crystal & space group & system & theory & computed highest occupied to lowest unoccupied eigenvalue gap [eV] \\
\hline
GeSi$_{7}$ & P2/c, No. 13 & neutral missing Si atom (v$_\text{Si}$) (site 4 of 4), supercell size: 32 atoms & DFT-PBEsol & 0.000 \\